Calculated properties

crystal & space group & system & method & result & experiment \\
\hline
rhombohedral ordered Sc3In0.875Al0.125S6 & R3, #146 & - & r²SCAN & density 3.36 g/cm³; energy above competing phases 49 meV/atom; cohesive energy 5.04 eV/atom & - \\
La2(CN2)3 & C2/m & - & r²SCAN & density 4.00 g/cm³; cohesive energy 6.33 eV/atom & - \\
tetragonal Sc4Mg3Cu & P4/mmm, #123 & - & GGA-PBEsol & density 3.09 g/cm³; energy above competing phases 20 meV/atom; states at Fermi level 1.10 per eV per atom & - \\
rhombohedral La2Ni3Rh & R-3m, #166 & - & r²SCAN & density 9.16 g/cm³; energy above competing phases 42 meV/atom; cohesive energy 4.95 eV/atom; states at Fermi level 0.67 per eV per atom & - \\
rhombohedral LaGaSe2 & R-3m, #166 & - & r2SCAN+rVV10 & density 5.23 g/cm³; energy above competing phases 210 meV/atom; cohesive energy 4.60 eV/atom & - \\
orthorhombic Tm6Cu2Al & Immm, #71 & - & r2SCAN+rVV10 & density 9.03 g/cm³; energy above competing phases 13 meV/atom; states at Fermi level 0.72 per eV per atom & - \\
monoclinic HfNb5B6 & C2/m, #12 & - & r²SCAN & density 7.84 g/cm³; cohesive energy 6.97 eV/atom; states at Fermi level 0.204 per eV per atom & - \\
orthorhombic Sc3CoRu2 & Cmmm, #65 & - & r²SCAN & density 6.81 g/cm³; energy above competing phases 10 meV/atom; cohesive energy 5.38 eV/atom; states at Fermi level 0.49 per eV per atom & - \\
hexagonal strontium stannate & P63/mmc, #194 & non-spin-polarized & r²SCAN & density 5.47 g/cm³; cohesive energy 5.01 eV/atom & SrSnO3 (orthorhombic, Pnma): density = 6.56 g/cm³ (powder, X-ray density) \\
monoclinic Zn8Ge8Sb15Se & C2, #5 & - & HSEsol & density 5.66 g/cm³; energy above competing phases 70 meV/atom & - \\
monoclinic Ca2CuGe2 & C2/m, #12 & - & r²SCAN & density 4.53 g/cm³; energy above competing phases 6 meV/atom; cohesive energy 3.77 eV/atom; states at Fermi level 0.31 per eV per atom & - \\
tetragonal V2Co & I4/mmm, #139 & - & r²SCAN & density 7.17 g/cm³; energy above competing phases 78 meV/atom; cohesive energy 4.77 eV/atom; states at Fermi level 1.00 per eV per atom & - \\
vanadium dioxide(M) & - & - & r²SCAN & density 4.72 g/cm³; cohesive energy 6.07 eV/atom; states at Fermi level 0.418 per eV per atom & density = 4.65 g/cm³, cohesive energy = 5.96 eV per atom (heats of formation) \\
monoclinic hafnium trisulfide & P21/m, #11 & - & r2SCAN+rVV10 & density 5.58 g/cm³; energy above competing phases -39 meV/atom; cohesive energy 5.37 eV/atom & density = 5.7 g/cm³ \\
orthorhombic KBaPS4 & Pnma, #62 & - & r²SCAN & density 2.80 g/cm³; energy above competing phases -13 meV/atom; cohesive energy 3.98 eV/atom & - \\
trigonal Bi2SbTe3 & P-3m1, #164 & - & r2SCAN+rVV10 & density 7.47 g/cm³; energy above competing phases 7 meV/atom; cohesive energy 2.78 eV/atom; states at Fermi level 0.02 per eV per atom & - \\
orthorhombic Pt3Cu3Al2 & Pmmm, #47 & - & r²SCAN & density 12.84 g/cm³; energy above competing phases 35 meV/atom; cohesive energy 5.11 eV/atom; states at Fermi level 0.22 per eV per atom & - \\
monoclinic Zr5Ge4 & P21/c, #14 & non-spin-polarized & r²SCAN & density 7.13 g/cm³; cohesive energy 5.81 eV/atom; states at Fermi level 0.577 per eV per atom & - \\
orthorhombic TaWMo & Fmm2, #42 & - & r²SCAN & density 15.55 g/cm³; energy above competing phases 83 meV/atom; cohesive energy 7.26 eV/atom; states at Fermi level 0.45 per eV per atom & - \\
rhombohedral Zr2BN & R-3m, #166 & non-spin-polarized & r²SCAN & density 6.46 g/cm³; cohesive energy 6.88 eV/atom; states at Fermi level 0.184 per eV per atom & - \\
trigonal K2BaO2 & P-3m1, #164 & - & r²SCAN & density 3.87 g/cm³; energy above competing phases 39 meV/atom; cohesive energy 3.64 eV/atom & - \\
monoclinic Ag2HgSnTe3S & Cm, #8 & - & r²SCAN & density 6.29 g/cm³; energy above competing phases 27 meV/atom; cohesive energy 2.59 eV/atom & - \\
cubic AgAu7 & Fm-3m, #225 & - & r²SCAN & density 17.57 g/cm³; energy above competing phases 1 meV/atom; cohesive energy 3.35 eV/atom; states at Fermi level 0.25 per eV per atom & - \\
orthorhombic indium monosulfide & Pnnm, #58 & - & r2SCAN+rVV10 & density 5.15 g/cm³; energy above competing phases -35 meV/atom; cohesive energy 3.57 eV/atom & density = 5.18 g/cm³ \\